DFT results

amorphous SiO2 with 4.1 OH/nm², reaction O-H* + Ru(EtCp)2 → O-Ru(EtCp)* + EtCpH (Ru(EtCp)2 = bis(ethylcyclopentadienyl)ruthenium) at a full inhibitor layer of acetylacetone (enol) (bound by Hacac → C5H7O2* + H*; 0.7 per nm²), surface cell area 1.45 nm²; r2SCAN+rVV10 (remark: one patch of a glass that a learned potential made; the slab has a lower form); TS bond length of the reacting H–C pair: 1.43 Å; TS bond length of the reacting Ru–O pair: 2.22 Å; TS bond length of the reacting O–H pair: 1.18 Å; reacting Ru-C distance at the transition state, shortest of 5: 2.25 Å; reacting Ru-C distance at the transition state, longest of 5: 3.03 Å